DFT results

According to r2SCAN, Ta2Ni on O-terminated diamond(111) has an interface energy E_int of -4.06 J m⁻².
According to r2SCAN, the interface between RuO₂ and Ga₂AsP(110) has an interface energy E_int of -2.43 J m⁻².
At the r2SCAN level, Zr3Ir on ZnO(000-1) shows an interface energy E_int of -5.46 J m⁻².
According to r2SCAN, TaPd2 on ZnO(000-1) has an interface energy E_int of -0.27 J m⁻².
At the r2SCAN level, the interface between Pt and AlGaAs₂(110) shows an interface energy E_int of -1.50 J m⁻².
At the r2SCAN level, Y5Si3 on AlGaN2(000-1) shows an interface energy E_int of 0.46 J m⁻².
At the r2SCAN level, the interface between LaSe and InGaP₂(110) shows an interface energy E_int of 0.28 J m⁻².
At the r2SCAN level, NbRh3 on CdTe(001) shows an interface energy E_int of 1.11 J m⁻².